formula	symmetry	case	theory	remark	N↑ − N↓ in the atom's Voronoi cell [electrons]	site-projected net spin of s character (PAW sphere) [electrons]	net p-electron spin within the atom's projector augmented-wave sphere [electrons]	d-projected spin magnetization within the atom's PAW sphere [electrons]
diamond cubic elemental silicon	Fd-3m	substitutional Co impurity (Co_Si), charge -2, spin 3/2, about Td symmetry, nucleus: Si with 4 Si at 2.35 to 2.36 Å, 3.84 Å from the atom with the most spin, mean of 12 alike	DFT-HSE06	sensitive to the k-mesh	0.018	0.002	0.003	0.002